tetragonal CaMgPt2Al intermetallic in I-4m2, (100) surface plane, 10.2 Å thick by HSE -> work function φ 3.7 eV
Cs2KRbSe6 in Cm by r²SCAN -> heat of formation -1.0 eV atom⁻¹